Calculations on a (100) film of Au4GaHf (~7 Å thick ({110} of the parent tetragonal lattice), outermost Au replaced by Ag) with HSE yield an E_vac − EF of 4.63 eV.
With HISS, we obtain for cubic MoNbW2 (space group Fm-3m) a density of states N(E) averaged over approximately EF ± 0.4 eV of 0.325 states/eV per atom, an isotropic shear modulus μ (Hill approximation) of 121.0 GPa, a VRH-averaged elastic modulus E of 319.4 GPa, an elastic constant C11 of 517.4 GPa, an elastic constant C12 of 184.9 GPa and an elastic constant C44 of 97.59 GPa.